Simulation summary

GaIn2ScO6 (R3), point defect In_Ga^{×}, 40-atom cell, from the pure elements by PW91 (remark: doubtful: it includes the strain energy of another functional's geometry) => defect formation enthalpy ΔHf 1.2 eV
Pb3SeTe2 (P-3m1) by GGA-PBE => volume 33 Å3/atom
ZrHfO4 (Pmmn), (010) surface, 7.1 Å film by LDA => electron affinity χ 2.6 eV
NiPtSe2 (R3m), 2D sheet, 2 layers by PBE+D3(BJ) => average nearest-neighbor distance ⟨dNN⟩ 2.373 Å, thickness d from the bottommost to the topmost atom 9.815 Å, average spacing between neighboring layers 6.142 Å
BiP (R3m), (11-20) face, 12.2 Å film by HSE => computed bandgap energy 0.5 eV
simple cubic Ge, (111) face, 4.6 Å film by GGA-PBEsol (remark: doubtful) => average DOS within approximately ±0.2 eV of the Fermi level 0.434 states/eV per atom
CdPbTe2 (R3m), point defect Zn_Cd, 1 in 7 by PBE+D3(BJ) => length of lattice vector a 4.514 Å, lattice constant c 24.93 Å, ⟨dNN⟩ (dopant site, 4-fold coordination) 2.649 Å, change in cell volume per atom -1.369 %
3R-WS2, 2D sheet, 4 layers by PBE+D3(BJ) => cleaving energy 0.6 J m⁻²